LAK on r2SCAN geometries run on indium zinc oxide (amorphous, 2 In per 1 Zn), In atom (neighbours O at 2.05, 2.13, 2.14 and 2.17 Å; H at 1.85 and 2.41 Å; nearest metal Zn at 3.17 Å; 1.85 Å from the defect) at an O vacancy holding two H (charge +1; as two H on metals; the missing O was bonded to 3 In and 1 Zn; nearest metals In at 2.2 Å, In at 2.2 Å, In at 2.5 Å, Zn at 2.6 Å and In at 3.3 Å) (remark: a learned potential made the glass; the structure isn't a minimum in HSE06; the isotropic part lacks core polarization; this form is never the stable one in HSE06) finished: isotropic ¹¹⁵In hyperfine coupling = -95.0 MHz, principal ¹¹⁵In hyperfine value (smallest in size) = -91.0 MHz, principal ¹¹⁵In hyperfine value (middle in size) = -97.0 MHz, principal ¹¹⁵In hyperfine value (largest in size) = -98.0 MHz
r2SCAN run on low-density a-InGaZnO4 model with ρ = 5.53 g·cm⁻³, In atom (neighbours O at 2.12, 2.14, 2.15 and 2.37 Å; nearest metal Zn at 3.15 Å; 3.22 Å from the defect) with the most spin in its sphere at an O vacancy holding one H (charge 0; as H on metal; the missing O was bonded to 1 In, 1 Ga and 1 Zn; nearest metals Zn at 1.8 Å, In at 2.4 Å, Ga at 2.8 Å, In at 3.2 Å and Zn at 3.4 Å) (remark: not checked against measurements; a learned potential made the glass; it may ionize in a larger cell; this method's Ga and In couplings were 30 to 70% too small in two measured radicals; the isotropic part lacks core polarization; this form is never the stable one in HSE06) finished: isotropic ¹¹⁵In hyperfine coupling = 5581 MHz, principal ¹¹⁵In hyperfine value (smallest in size) = 5501 MHz, principal ¹¹⁵In hyperfine value (middle in size) = 5504 MHz, principal ¹¹⁵In hyperfine value (largest in size) = 5737 MHz
r2SCAN run on In-Ga-Zn oxide (amorphous, 1:2:1 metal atomic ratio), In atom (neighbours O at 2.10, 2.14, 2.16 and 2.17 Å; nearest metal Ga at 2.98 Å; 1.85 Å from the defect) at an O vacancy (charge +1; the missing O was bonded to 1 In and 2 Ga; nearest metals Ga at 1.7 Å, In at 1.8 Å, Ga at 2.8 Å, Zn at 3.3 Å and Ga at 3.4 Å) (remark: not checked against measurements; a learned potential made the glass; this method's Ga and In couplings were 30 to 70% too small in two measured radicals; the isotropic part lacks core polarization; this form is never the stable one in HSE06) finished: isotropic ¹¹⁵In hyperfine coupling = 2250 MHz, principal ¹¹⁵In hyperfine value (smallest in size) = 2187 MHz, principal ¹¹⁵In hyperfine value (middle in size) = 2188 MHz, principal ¹¹⁵In hyperfine value (largest in size) = 2374 MHz
r2SCAN run on indium gallium oxide (amorphous, 1 In per 2 Ga), In atom (neighbours O at 2.09, 2.09 and 2.28 Å; nearest metal Ga at 3.04 Å; 2.22 Å from the defect) with the most spin in its sphere at an O vacancy holding one H (charge 0; as H on metal; the missing O was bonded to 2 In and 1 Ga; nearest metals Ga at 1.8 Å, In at 2.2 Å, In at 2.3 Å, Ga at 3.0 Å and Ga at 3.4 Å) (remark: not checked against measurements; a learned potential made the glass; this method's Ga and In couplings were 30 to 70% too small in two measured radicals; the isotropic part lacks core polarization; this form is never the stable one in HSE06) finished: isotropic ¹¹⁵In hyperfine coupling = 7598 MHz, principal ¹¹⁵In hyperfine value (smallest in size) = 7504 MHz, principal ¹¹⁵In hyperfine value (middle in size) = 7505 MHz, principal ¹¹⁵In hyperfine value (largest in size) = 7785 MHz
HSE06 on r2SCAN geometries run on In-Ga-Zn oxide (amorphous, 3:1:1 metal atomic ratio), In atom (neighbours O at 2.10, 2.11, 2.21, 2.23 and 2.36 Å; nearest metal Ga at 3.10 Å; 1.71 Å from the defect) at an O vacancy (charge +1; the missing O was bonded to 2 In and 1 Ga; nearest metals In at 1.7 Å, Ga at 2.0 Å, In at 2.3 Å, In at 3.0 Å and In at 3.4 Å) (remark: not checked against measurements; a learned potential made the glass; it may ionize in a larger cell; this method's Ga and In couplings were 30 to 70% too small in two measured radicals; the isotropic part lacks core polarization; this form is never the stable one in HSE06) finished: isotropic ¹¹⁵In hyperfine coupling = 1766 MHz, principal ¹¹⁵In hyperfine value (smallest in size) = 1717 MHz, principal ¹¹⁵In hyperfine value (middle in size) = 1718 MHz, principal ¹¹⁵In hyperfine value (largest in size) = 1864 MHz
LAK on r2SCAN geometries run on In-Ga-Zn oxide (amorphous, 3:1:2 metal atomic ratio), In atom (neighbours O at 2.09, 2.10, 2.13, 2.14 and 2.16 Å; nearest metal Zn at 3.28 Å; 5.2 Å from the defect) at an O vacancy (charge +1; the missing O was bonded to 1 In, 1 Ga and 2 Zn; nearest metals Ga at 2.0 Å, Zn at 2.1 Å, Zn at 2.3 Å, In at 2.6 Å and Ga at 3.3 Å) (remark: not checked against measurements; a learned potential made the glass; the isotropic part lacks core polarization; this form is never the stable one in HSE06) finished: isotropic ¹¹⁵In hyperfine coupling = 46.5 MHz, principal ¹¹⁵In hyperfine value (smallest in size) = 45.0 MHz, principal ¹¹⁵In hyperfine value (middle in size) = 45.4 MHz, principal ¹¹⁵In hyperfine value (largest in size) = 49.0 MHz
r2SCAN run on In-Ga-Zn oxide (amorphous, 1:4:1 metal atomic ratio), In atom (neighbours O at 2.09, 2.11, 2.13, 2.17 and 2.22 Å; nearest metal Ga at 3.08 Å; 2.53 Å from the defect) at an O vacancy (charge +1; the missing O was bonded to 1 In and 3 Ga; nearest metals Ga at 1.8 Å, Ga at 2.1 Å, Ga at 2.5 Å, In at 2.5 Å and Ga at 3.2 Å) (remark: not checked against measurements; a learned potential made the glass; this method's Ga and In couplings were 30 to 70% too small in two measured radicals; the isotropic part lacks core polarization; this form is never the stable one in HSE06) finished: isotropic ¹¹⁵In hyperfine coupling = 22.5 MHz, principal ¹¹⁵In hyperfine value (smallest in size) = 21.7 MHz, principal ¹¹⁵In hyperfine value (middle in size) = 22.6 MHz, principal ¹¹⁵In hyperfine value (largest in size) = 23.3 MHz
HSE06 on r2SCAN geometries run on In-Ga-Zn oxide (amorphous, 2:3:1 metal atomic ratio), In atom (neighbours O at 2.12, 2.16, 2.20, 2.27 and 2.45 Å; nearest metal Ga at 3.15 Å; 2.01 Å from the defect) with the most spin in its sphere at an O vacancy (charge +1; the missing O was bonded to 2 In and 2 Ga; nearest metals In at 2.0 Å, In at 2.4 Å, Ga at 2.4 Å, Ga at 2.7 Å and Zn at 3.1 Å) (remark: not checked against measurements; a learned potential made the glass; it may ionize in a larger cell; this method's Ga and In couplings were 30 to 70% too small in two measured radicals; the isotropic part lacks core polarization; this form is never the stable one in HSE06) finished: isotropic ¹¹⁵In hyperfine coupling = 3395 MHz, principal ¹¹⁵In hyperfine value (smallest in size) = 3323 MHz, principal ¹¹⁵In hyperfine value (middle in size) = 3326 MHz, principal ¹¹⁵In hyperfine value (largest in size) = 3535 MHz
LAK on r2SCAN geometries run on In-Ga-Zn oxide (amorphous, 1:1:2 metal atomic ratio), In atom (neighbours O at 2.08, 2.12, 2.12, 2.15 and 2.53 Å; nearest metal Ga at 3.07 Å; 4.18 Å from the defect) at an O vacancy (charge +1; the missing O was bonded to 1 In, 1 Ga and 2 Zn; nearest metals Zn at 1.9 Å, Zn at 1.9 Å, In at 2.2 Å, Ga at 2.9 Å and Ga at 3.6 Å) (remark: not checked against measurements; a learned potential made the glass; it may ionize in a larger cell; the isotropic part lacks core polarization; this form is never the stable one in HSE06) finished: isotropic ¹¹⁵In hyperfine coupling = 75.0 MHz, principal ¹¹⁵In hyperfine value (smallest in size) = 74.0 MHz, principal ¹¹⁵In hyperfine value (middle in size) = 74.0 MHz, principal ¹¹⁵In hyperfine value (largest in size) = 76.0 MHz
HSE06 on r2SCAN geometries run on indium zinc oxide (amorphous, 1 In per 5 Zn), In atom (neighbours O at 2.11, 2.16, 2.17, 2.34, 2.35 and 2.43 Å; nearest metal Zn at 2.99 Å; 4.33 Å from the defect) at an O vacancy (charge +1; the missing O was bonded to 3 In; nearest metals In at 1.9 Å, In at 2.2 Å, In at 2.9 Å, Zn at 3.1 Å and Zn at 3.2 Å) (remark: not checked against measurements; a learned potential made the glass; it may ionize in a larger cell; this method's Ga and In couplings were 30 to 70% too small in two measured radicals; the isotropic part lacks core polarization; this form is never the stable one in HSE06) finished: isotropic ¹¹⁵In hyperfine coupling = 94.0 MHz, principal ¹¹⁵In hyperfine value (smallest in size) = 92.0 MHz, principal ¹¹⁵In hyperfine value (middle in size) = 92.0 MHz, principal ¹¹⁵In hyperfine value (largest in size) = 98.0 MHz
r2SCAN run on amorphous In-Zn oxide (In:Zn = 1:2), In atom (neighbours O at 2.11, 2.14, 2.14, 2.17 and 2.27 Å; H at 2.18 Å; nearest metal Zn at 3.03 Å; 2.18 Å from the defect) at interstitial H (charge 0; as H on metal; nearest metals Zn at 1.7 Å, In at 2.2 Å, Zn at 2.3 Å, Zn at 2.7 Å and In at 3.2 Å) (remark: a learned potential made the glass; the structure isn't a minimum in HSE06; this method's Ga and In couplings were 30 to 70% too small in two measured radicals; the isotropic part lacks core polarization; this form is never the stable one in HSE06) finished: isotropic ¹¹⁵In hyperfine coupling = -152 MHz, principal ¹¹⁵In hyperfine value (smallest in size) = -145 MHz, principal ¹¹⁵In hyperfine value (middle in size) = -154 MHz, principal ¹¹⁵In hyperfine value (largest in size) = -156 MHz
HSE06 on r2SCAN geometries run on amorphous In-Ga-Zn oxide (In:Ga:Zn = 3:2:1), In atom (neighbours O at 2.11, 2.12, 2.17, 2.17 and 2.21 Å; nearest metal Ga at 3.06 Å; 2.15 Å from the defect) at an O vacancy (charge +1; the missing O was bonded to 1 In and 2 Ga; nearest metals In at 2.1 Å, Ga at 2.2 Å, Ga at 2.4 Å, Ga at 3.2 Å and In at 3.8 Å) (remark: not checked against measurements; a learned potential made the glass; this method's Ga and In couplings were 30 to 70% too small in two measured radicals; the isotropic part lacks core polarization; this form is never the stable one in HSE06) finished: isotropic ¹¹⁵In hyperfine coupling = 93.0 MHz, principal ¹¹⁵In hyperfine value (smallest in size) = 87.0 MHz, principal ¹¹⁵In hyperfine value (middle in size) = 88.0 MHz, principal ¹¹⁵In hyperfine value (largest in size) = 105 MHz
HSE06 on r2SCAN geometries run on indium gallium oxide (amorphous, 2 In per 1 Ga), In atom (neighbours O at 2.02, 2.08, 2.09, 2.11 and 2.20 Å; nearest metal In at 3.08 Å; 5.28 Å from the defect) at an O vacancy (charge +1; the missing O was bonded to 2 In and 2 Ga; nearest metals Ga at 1.8 Å, In at 2.5 Å, Ga at 2.6 Å, In at 2.8 Å and Ga at 3.4 Å) (remark: not checked against measurements; a learned potential made the glass; it may ionize in a larger cell; this method's Ga and In couplings were 30 to 70% too small in two measured radicals; the isotropic part lacks core polarization; this form is never the stable one in HSE06) finished: isotropic ¹¹⁵In hyperfine coupling = 123 MHz, principal ¹¹⁵In hyperfine value (smallest in size) = 118 MHz, principal ¹¹⁵In hyperfine value (middle in size) = 118 MHz, principal ¹¹⁵In hyperfine value (largest in size) = 132 MHz
r2SCAN run on indium zinc oxide (amorphous, 1 In per 3 Zn), In atom (neighbours O at 2.10, 2.16, 2.20, 2.21, 2.35 and 2.52 Å; nearest metal Zn at 3.12 Å; 4.36 Å from the defect) at an O vacancy (charge +1; the missing O was bonded to 1 In and 3 Zn; nearest metals Zn at 1.9 Å, Zn at 2.0 Å, Zn at 2.4 Å, In at 2.6 Å and Zn at 3.1 Å) (remark: not checked against measurements; a learned potential made the glass; it may ionize in a larger cell; this method's Ga and In couplings were 30 to 70% too small in two measured radicals; the isotropic part lacks core polarization; this form is never the stable one in HSE06) finished: isotropic ¹¹⁵In hyperfine coupling = 103 MHz, principal ¹¹⁵In hyperfine value (smallest in size) = 102 MHz, principal ¹¹⁵In hyperfine value (middle in size) = 102 MHz, principal ¹¹⁵In hyperfine value (largest in size) = 104 MHz
HSE06 on r2SCAN geometries run on indium gallium oxide (amorphous, 1 In per 1 Ga), In atom (neighbours O at 2.07, 2.10, 2.15, 2.21 and 2.21 Å; nearest metal Ga at 3.15 Å; 2.45 Å from the defect) at an O vacancy (charge +1; the missing O was bonded to 3 In and 1 Ga; nearest metals Ga at 2.1 Å, In at 2.1 Å, In at 2.3 Å, In at 2.5 Å and Ga at 3.3 Å) (remark: not checked against measurements; a learned potential made the glass; this method's Ga and In couplings were 30 to 70% too small in two measured radicals; the isotropic part lacks core polarization; this form is never the stable one in HSE06) finished: isotropic ¹¹⁵In hyperfine coupling = 219 MHz, principal ¹¹⁵In hyperfine value (smallest in size) = 212 MHz, principal ¹¹⁵In hyperfine value (middle in size) = 214 MHz, principal ¹¹⁵In hyperfine value (largest in size) = 231 MHz
r2SCAN run on In-Ga-Zn oxide (amorphous, 2:1:2 metal atomic ratio), In atom (neighbours O at 2.07, 2.11, 2.21, 2.27, 2.35 and 2.58 Å; nearest metal Zn at 3.04 Å; 5.05 Å from the defect) at an O vacancy holding one H (charge 0; as H on metal; the missing O was bonded to 1 In, 1 Ga and 1 Zn; nearest metals Ga at 1.8 Å, Zn at 1.9 Å, In at 2.7 Å, Zn at 3.0 Å and Zn at 3.3 Å) (remark: not checked against measurements; a learned potential made the glass; it may ionize in a larger cell; this method's Ga and In couplings were 30 to 70% too small in two measured radicals; the isotropic part lacks core polarization; this form is never the stable one in HSE06) finished: isotropic ¹¹⁵In hyperfine coupling = 99.0 MHz, principal ¹¹⁵In hyperfine value (smallest in size) = 97.0 MHz, principal ¹¹⁵In hyperfine value (middle in size) = 97.0 MHz, principal ¹¹⁵In hyperfine value (largest in size) = 104 MHz